Simulation summary

Compound	Space group	System	measured	Functional	Remark	Work function φ [eV]
MoRuAl<sub>4</sub>	#65	(0 1 0) slab, 4.2 Å thin film	-	vdW-DF-cx	-	3.2
lithium indium diselenide	#166	(10-10) slab, 7.9 Å thin film	-	mBEEF	doubtful	5.5
Pt<sub>3</sub>Cu<sub>2</sub>	#83	(1 1 0) slab, 8.6 Å thin film	-	rev-vdW-DF2	-	5.2
Ba<sub>4</sub>SrZn<sub>5</sub>	#123	(1 1 0) slab, 11.2 Å thin film	-	GGA-PBEsol	-	2.6
NiBi4	P4/nbm	(100) surface, 9.7 Å film	-	GGA-PBEsol	-	3.7
Au<sub>2</sub>Cu<sub>3</sub>	-	slab model of the (001) surface, t ≈ 15 Å, outermost Au atoms replaced with Li	-	GGA-PBEsol	-	3.0
YNi<sub>4</sub>As<sub>2</sub>	#136	(0 0 1) slab, 7.5 Å thin film	-	DFT-LDA	-	4.6
Co<sub>2</sub>Pd<sub>2</sub>Ni<sub>5</sub>	-	slab model of the (100) surface, thickness ≈ 10 Å, indices referred to the ordered cell, Pt substituted for the outermost Co	-	WC	-	4.8
rutile vanadium dioxide	#136	(1 0 0) slab, 9.1 Å thin film	VO2 (P21/c): work function 4.81 eV	r²SCAN	-	6.0
LaAu4AgGa2	R-3m	(11-20) surface, 4.4 Å film	-	HSE	-	4.0
CaPdCuGa	R3m	(11-20) surface, 17.1 Å film	-	rMS-RPBEl	-	3.7
NbMo4SSe9	-	neutral Nb-on-Mo antisite (next to 6 Se) in a sheet, 30-atom cell	-	GGA-PBEsol	doubtful	5.5